{"formula": "MoF6 adsorption complex on clean Rh(111)", "case": "coverage 1.01 per nm², intact", "xc": "vdW-DF2", "shortest bond from adsorbate Mo to surface Rh [angstrom]": 2.37}